[DFT (r2SCAN)] monoclinic Ti5TaC5 (101) surface (C2/m, no. 12): vacuum work function = 3.9 eV
[DFT (r2SCAN)] tetragonal Ti2MoFe6 (112) surface (I41/amd, no. 141): vacuum work function = 4.0 eV
[r²SCAN+rVV10] hexagonal Mo2Mn3Si (21-30) surface (P63/mmc, no. 194): vacuum work function = 4.1 eV
[DFT (r2SCAN)] NiGa (P6/mmm), (20-21) surface, no spin: vacuum work function = 4.6 eV
[DFT (r2SCAN)] Heusler Fe2VGa (210) surface: vacuum work function = 4.2 eV
[DFT-PBEsol] monoclinic Mn2B5 (11-1) surface (C2/m, no. 12), no spin: vacuum work function = 4.8 eV
[DFT (r2SCAN)] Ni3Pd11Sb2 (Pmmn), (101) surface: vacuum work function = 4.8 eV
[DFT (r2SCAN)] Co4Ni (P21/m), (20-1) surface: vacuum work function = 4.8 eV